DFT results

a free-standing (100) film of 2 cation layers cut from polar orthorhombic (Pca21) ZrO2, polar axis c, with 2 H2O taken up on each face per 26 Å² cell / one-shot HSE06 on r²SCAN+rVV10 orbitals and geometries (remark: the same calculation in r2SCAN+rVV10 missed its lab check) / surface energy (mean of both faces, relative to the crystal and free H2O at 0 K): 0.0 J/m2
a free-standing (111) film of 5 cation layers cut from monoclinic (P21/c) Hf0.5Zr0.5O2, Hf and Zr in alternate planes, at +1.5% biaxial strain, bare / r²SCAN on r²SCAN+rVV10 geometries (remark: not checked against measurements) / surface energy (mean of both faces, relative to the equally strained crystal): 1.5 J/m2 / energy relative to the bulk monoclinic (P21/c) phase without strain: 471.0 meV per cation / energy of the equally strained crystal that it was cut from relative to the bulk monoclinic (P21/c) phase without strain: 9.1 meV per cation / magnitude of the difference between its faces' vacuum levels: 0.00 eV
substrate-free HfO2 film 5 cation layers thick, cut parallel to the (211) plane of the antipolar Pbca crystal, indexed with a = 10.0 Å, b = 5.2 Å, c = 5.0 Å, clean slab biaxially strained by -1.5% / PBEsol on r²SCAN+rVV10 geometries (remark: not checked against measurements) / surface energy (mean of both faces, relative to the equally strained crystal): 1.2 J/m2 / energy relative to the bulk monoclinic (P21/c) phase without strain: 392.6 meV per cation / energy of the equally strained crystal that it was cut from relative to the bulk monoclinic (P21/c) phase without strain: 63.4 meV per cation / magnitude of the difference between its faces' vacuum levels: 0.00 eV